Computed values

crystal & space group & theory & remark & mixing energy relative to Sc$_{2}$ZrGaC and Sc$_{2}$ZrZnC in the P4/mmm structure [meV atom⁻¹] \\
\hline
Sc$_{4}$Zr$_{2}$ZnGaC$_{2}$ & I4/mmm & PBEsol & doubtful: the cell and its end members may not have kept one structure & -12.22 \\